First-principles data

formula  symmetry  system  functional  result  experiment
Rb₂LiSbF₆  #225  -  HSE06+BSE  binding energy of the lowest direct exciton 1.544 eV; energy of the lowest bright exciton 4.203 eV; refractive index at 589 nm with excitons 1.726  -
C$_6$H$_8$Al$_2$O$_4$  P$\bar{1}$  -  HSE06+BSE  binding energy of the lowest direct exciton 1.372 eV; energy of the lowest bright exciton 2.953 eV; refractive index at 589 nm with excitons 1.891  -
SeOCl2  P21/m  -  HSE06+BSE  binding energy of the lowest direct exciton 2.177 eV; energy of the lowest bright exciton 2.564 eV  -
Br$_2$Cl$_2$MgRb$_2$  I4/mmm  -  HSE06+BSE  binding energy of the lowest direct exciton 0.752 eV; energy of the lowest bright exciton 4.878 eV; refractive index at 589 nm with excitons 1.824  -
barium difluoride  P4/nmm  -1.5% uniaxial strain along [110], other dimensions held  HSE06+BSE  binding energy of the lowest direct exciton 1.115 eV; energy of the lowest bright exciton 7.359 eV; refractive index at 589 nm with excitons 1.663  unstrained BaF2 (Fm-3m): refractive index = 1.48
BrH$_3$KN  P2$_1$  -  HSE06+BSE  binding energy of the lowest direct exciton 1.443 eV; energy of the lowest bright exciton 3.972 eV; refractive index at 589 nm with excitons 1.665  -
molybdic anhydride-II  P2$_1$/m  +3% uniaxial strain along [100]  HSE06+BSE  binding energy of the lowest direct exciton 1.509 eV; energy of the lowest bright exciton 3.872 eV; refractive index at 589 nm with excitons 2.398  unstrained MoO3 (Pnma): refractive index = 2.3
C$_2$H$_3$As  Cmc2$_1$  -  HSE06+BSE  binding energy of the lowest direct exciton 2.173 eV; energy of the lowest bright exciton 3.465 eV  -